Calculations on Ca2NbPt4Ge3 (P-4m2, No. 115) with r²SCAN yield a Bader volume averaged over Ca sites of 13.2 Å^3, a Bader volume averaged over Nb sites of 15.2 Å^3, a Bader volume averaged over Pt sites of 24.1 Å^3 and a Bader volume averaged over Ge sites of 16.7 Å^3. Calculations on NaZn13-type BaCu13 with r²SCAN yield a n(Ba 5p) per atom summed over filled states of 6.0, an occupied Ba 5p band center relative to the Fermi level of -13.18 eV, a n(Cu 3d) per atom summed over filled states of 9.8 and an occupied Cu 3d band center relative to the Fermi level of -3.01 eV. Calculations on HgB2C8N8 (P-3m1, No. 164) with r2SCAN+rVV10 shifted to the HSE06 gap yield a direct-transition absorption onset at α = 1 × 10⁴ cm⁻¹ of 6.99 eV, a theoretical offset of the absorption onset above the band gap of 0.61 eV, a direct-transition absorption onset at α = 10 × 10⁴ cm⁻¹ of 7.38 eV, an α at 589 nm (direct transitions only) of 0.00 per μm and an ideal solar conversion efficiency of a 0.5 micron thick PV cell without phonon-assisted absorption of 0.0 %. Calculations on Sc2HfPd3Ge3 (Amm2, No. 38) with r²SCAN yield an elastic stiffness C44 of 56.7 GPa, an elastic stiffness C55 of 66.1 GPa and an elastic stiffness C66 of 82.9 GPa. With r²SCAN, we obtain for TlPdInF6 (C2, No. 5) an E(VB) − E(VB−1) of 0.46 eV. With r²SCAN, we obtain for Ca2Au3Sn (Fmmm, No. 69) a DOS at E_F with SOC of 0.30 per eV per atom. Calculations on MnNiSi2 (P21) with r²SCAN yield a V_zz(Mn) of 1.20 ×10²¹ V/m², a (V_xx − V_yy)/V_zz at the Mn site of 0.65, a magnitude of C_Q(Mn) of 9.57 MHz, a highest ν_NQR(Mn) of 2.68 MHz, a V_zz(Ni) of 2.09 ×10²¹ V/m² and a (V_xx − V_yy)/V_zz at the Ni site of 0.31. With r²SCAN, we obtain for Cu2AsSe2S (Cmc21, No. 36) an ε′(633 nm) of 6.4 and an imaginary part of the dielectric function at 633 nm of 2.5. Calculations on CoSnF4 (C2, No. 5) with r2SCAN+U shifted to the HSE06 gap yield a direct-transition absorption onset at α = 1 × 10⁴ cm⁻¹ of 4.33 eV, a theoretical offset of the absorption onset above the band gap of 0.14 eV, a direct-transition absorption onset at α = 10 × 10⁴ cm⁻¹ of 4.42 eV, an α at 589 nm (direct transitions only) of 0.00 per μm and an ideal solar conversion efficiency of a 0.5 micron thick PV cell without phonon-assisted absorption of 0.0 %. With HSE06, we obtain for AuSCl (P-1, No. 2) a theoretical bandgap of 1.04 eV. Calculations on SrPdAl3 (I4mm) with r²SCAN yield an absorption cross section per unit volume of a small sphere in water from 400 to 700 nm of 23 μm²/μm³ and an absorption cross section per unit volume of a small sphere in water from 700 to 1350 nm of 4.0 μm²/μm³. With r²SCAN, we obtain for La3Pd8Cu (R3m) an ε′(633 nm) of 1.8 and an imaginary part of the dielectric function at 633 nm of 20. With r²SCAN, we obtain for Sc6Zn5In (Immm, No. 71) a ħω_p of 3.32 eV, an rms band velocity at the Fermi level of 3.32 ×10⁵ m/s, a bulk resistivity × electron mean free path of 16.1 ×10⁻¹⁶ Ω m², a lowest plasma frequency ω_p of 3.13 eV, a maximum plasma energy ħω_p of 3.47 eV and a ρλ product along the best axis of 14.9 ×10⁻¹⁶ Ω m². Calculations on TaMoC (C2/m, No. 12) with r²SCAN yield a mean interband ε″ (800–2500 nm) of 34. Calculations on 151Eu Mössbauer spectroscopy of C9H13EuN4O9 (P-1, No. 2) with r2SCAN+rVV10 yield a europium isomer shift referenced to EuF3 of 0.4 mm/s. With r²SCAN, we obtain for SrHg2CdF8 (I-4m2, No. 119) a theoretical minimum direct energy gap of 2.65 eV and a theoretical band gap with SOC of 2.49 eV.